First-principles data

compound  symmetry  method  E_f [eV/atom]
Eu4PdGe12  I4/mmm, #139  PBE+U  -0.3
Sr2NbSnO6  P4/mmm, #123  MACE-MPA-0 (machine-learned potential)  -2.6
ZrSi3Ge4  P3m1, #156  PET-OMat-S (machine-learned potential)  0.1
NbW2Si6  C2/m, #12  PET-MAD-S 1.6 (machine-learned potential)  -0.4